Calculated properties

| Compound | Space group | Case | Method | Remark | Result |
|---|---|---|---|---|---|
| CdMnFeO4 | Pnma | - | PBE+U | - | max. atomic spin moment m_s 4.280 Bohr magnetons |
| WFe2Al | Fm-3m | - | r2SCAN meta-GGA | not the ground state | max. atomic spin moment m_s 0.662 Bohr magnetons |
| Mg2VAlO5 | Cc | - | PBE+U | - | max. atomic spin moment m_s 1.880 Bohr magnetons |
| LiMnF3 | R-3 | -1.5% biaxial strain in the (11-20) plane | r2SCAN meta-GGA | - | max. atomic spin moment m_s 4.594 Bohr magnetons; energy relative to the unstrained structure 1.970 meV atom⁻¹; mean in-plane stress σ_∥ (positive = tensile) -1.554 GPa |
| K2SrNiN6O12 | Fm-3 | pressure: 4.5 GPa | DFT (PBEsol) | - | max. atomic spin moment m_s 1.349 Bohr magnetons |
| Na2MnOF4 | Cmc21 | - | PBE+U | - | max. atomic spin moment m_s 3.000 Bohr magnetons |
| Ge2TiSbTe5 | P3m1 | - | rev-vdW-DF2 | - | max. atomic spin moment m_s 0.823 Bohr magnetons |
| KCuMnS2 | I-4m2 | - | PW91 | - | max. atomic spin moment m_s 4.138 Bohr magnetons |